DFT results

We ran r2SCAN+rVV10 on a loss peak (mostly the bend of OH bonded to In and Si) in the infrared difference spectrum (after less before, reacting groups only, field normal to the surface, 20 cm-1 line width) of the step In-O-H* + HfCl4 → In-O-HfCl3* + HCl (earlier: InMe3 binds at O-H and loses Me as CH4, then H2O replaces the grafted group's Me with OH, releasing CH4 (twice)) on hydroxylated α-cristobalite SiO2(101) (single silanols, 4.9 OH/nm²) (A_cell = 1.6 nm²) (remark: not checked against measurements; the product may have lower forms) and found that its infrared (IR) absorption intensity lost per simulation cell, as for one line of the same height is 120 km/mol. When a loss peak (mostly the antisymmetric N-H stretch of weakly hydrogen-bonded NH2 bonded to Al) in the infrared difference spectrum (after less before, reacting groups only, field normal to the surface, 20 cm-1 line width) of the step N-H* + HfCl4 → N-HfCl3* + HCl on AlN(10-10) surface with each top-layer Al capped by one NH2 and each top-layer N by one H (A_cell = 0.9 nm²) is calculated with r2SCAN+rVV10 (remark: not checked against measurements; noisy force constants; the product may have lower forms), the infrared (IR) absorption intensity lost per simulation cell, as for one line of the same height is 1.0 km/mol.